Calculated properties

1. acetic-acid-assisted wet-etch step in which water cleaves the Si-O bond of SiF3-OSiH3, a cluster representing SiO2, 3 further explicit waters, etchant at 1 mol/L, associative path: LC-ωPBE-D3(BJ)/SMD//B3LYP-D4 (remark: this method missed its lab check) Gibbs energy barrier at 25 °C (largest rise from the reactants or any minimum reached first) 28.0 kJ/mol, log10 of the Eyring rate per bond in s⁻¹ (25 °C, 1 mol/L of etchant) 7.9
2. the aqueous cleavage of the Si-N bond of Si(OH)3-N(CH3)2 (a cluster model of SiCN) by water (helped by H3PO4), 3 further explicit waters, etchant at 1 mol/L, associative path: LC-ωPBE-D3(BJ)/SMD//B3LYP-D4 (remark: this method missed its lab check; ωB97M-V's Si-N barriers are far below those from measured etch rates) Gibbs energy barrier at 25 °C (largest rise from the reactants or any minimum reached first) 23.4 kJ/mol, log10 of the Eyring rate per bond in s⁻¹ (25 °C, 1 mol/L of etchant) 8.7
3. H2O2 oxidation of the Si–H bond of the Si model cluster SiH(SiH3)2–H in water, 2 further explicit waters, etchant at 1 mol/L, an alternative to the lowest path found, one-step oxidation: ωB97M-V/C-PCM//B3LYP-D4 (remark: this method missed its lab check; a closed shell was kept, though an open one is lower; probably too high, as this functional overestimates saddles with a long O-O bond) Gibbs energy barrier at 25 °C (largest rise from the reactants or any minimum reached first) 184.7 kJ/mol
4. Si-C bond-breaking step in the wet etch of Si(OSiH3)(OH)2-CH3 (low-k organosilicate glass cluster model) by aqueous F⁻ with NH4⁺, 3 further explicit waters, etchant at 1 mol/L, its parts already together, associative path: ωB97M-V/SMD//B3LYP-D4 (remark: this method missed its lab check) Gibbs energy barrier at 25 °C (largest rise from the reactants or any minimum reached first) 164.4 kJ/mol, log10 of the Eyring rate per bond in s⁻¹ (25 °C, 1 mol/L of preassociated etchant) -16.0
5. aqueous cleavage of the Si-O bond of SiF3-OAl(OH)3⁻ (a cluster model of a silicate of Al) by water (helped by H3PO4), 3 further explicit waters, etchant at 1 mol/L, associative path: LC-ωPBE-D3(BJ)/SMD//B3LYP-D4 (remark: this method missed its lab check; the vibrations don't confirm a saddle; the metal has fewer neighbors than in many solids, so may react far more easily than its film; the metal may hold too few waters; forms with a further bridge, which can be much lower, were left out) Gibbs energy barrier at 25 °C (largest rise from the reactants or any minimum reached first) 40.2 kJ/mol, log10 of the Eyring rate per bond in s⁻¹ (25 °C, 1 mol/L of etchant) 5.7
6. breaking of the silicon–germanium bond of SiH(OH)2-GeH3, a cluster mimicking SiGe, by the F⁻ anion with the NH4⁺ cation in water, 3 further explicit waters, etchant at 1 mol/L, its parts already together, associative path: PBE0-D3(BJ)/SMD//B3LYP-D4 (remark: this method missed its lab check; ωB97M-V's barriers for Ge and SiGe are far above those from measured etch rates) Gibbs energy barrier at 25 °C (largest rise from the reactants or any minimum reached first) 35.1 kJ/mol, log10 of the Eyring rate per bond in s⁻¹ (25 °C, 1 mol/L of preassociated etchant) 6.6
7. acid hydrolysis of the Si-O bond of Si(C6H5)(OH)2-OSiH3 by H3O⁺ in water (cluster model of a low-k film or silane monolayer), 3 further explicit waters, etchant at 1 mol/L, associative path: LC-ωPBE-D3(BJ)/SMD//B3LYP-D4 (remark: this method missed its lab check; probably too high, as the hydronium must stay beside the bond) Gibbs energy barrier at 25 °C (largest rise from the reactants or any minimum reached first) 79.4 kJ/mol, log10 of the Eyring rate per bond in s⁻¹ (25 °C, 1 mol/L of etchant) -1.1
8. the aqueous cleavage of the Si-O bond of SiF3-OSi(OH)3 (a cluster model of SiO2) by OH⁻, 4 further explicit waters, etchant at 1 mol/L, a second alternative to the lowest path found, associative path: PBE0-D3(BJ)/SMD//B3LYP-D4 (remark: this method missed its lab check) Gibbs energy barrier at 25 °C (largest rise from the reactants or any minimum reached first) 64.1 kJ/mol
9. Ge–Si bond oxidation in Ge(SiH3)(OH)2-SiH3 (SiGe cluster model) by aqueous H2O2, no further explicit waters, etchant at 1 mol/L, an alternative to the lowest path found, multistep oxidation: LC-ωPBE-D3(BJ)/SMD//B3LYP-D4 (remark: this method missed its lab check; ωB97M-V's barriers for Ge and SiGe are far above those from measured etch rates) Gibbs energy barrier at 25 °C (largest rise from the reactants or any minimum reached first) 129.6 kJ/mol
10. Ga–P bond oxidation in Ga(OH)2(H2O)-PH2 (GaP cluster model) by aqueous H2O2, 1 further explicit water, etchant at 1 mol/L, multistep oxidation: PBE0-D3(BJ)/SMD//B3LYP-D4 (remark: this method missed its lab check; B3LYP-D4 and ωB97M-V disagree, so the saddle may be misplaced; the metal has fewer neighbors than in many solids, so may react far more easily than its film; the metal may hold too few waters; ωB97M-V's barriers on metals are below measured ones) Gibbs energy barrier at 25 °C (largest rise from the reactants or any minimum reached first) 86.8 kJ/mol, log10 of the Eyring rate per bond in s⁻¹ (25 °C, 1 mol/L of etchant) -2.4
11. the aqueous oxidation of the Ge-Si bond of GeH(OH)2-SiH3 (a cluster model of SiGe) by H2O2 with HF, 3 further explicit waters, etchant at 1 mol/L, its parts already together, an alternative to the lowest path found, multistep oxidation: ωB97M-V/C-PCM//B3LYP-D4 (remark: this method missed its lab check; ωB97M-V's barriers for Ge and SiGe are far above those from measured etch rates) Gibbs energy barrier at 25 °C (largest rise from the reactants or any minimum reached first) 74.0 kJ/mol
12. oxidation of SiH2(OH)-GeH3 (cluster model of SiGe) at the Si-Ge bond by CH₃CO₃H in the presence of HF in water, 3 further explicit waters, etchant at 1 mol/L, its parts already together, a second alternative to the lowest path found, multistep oxidation: ωB97M-V/SMD//B3LYP-D4 (remark: this method missed its lab check; ωB97M-V's barriers for Ge and SiGe are far above those from measured etch rates) Gibbs energy barrier at 25 °C (largest rise from the reactants or any minimum reached first) 94.6 kJ/mol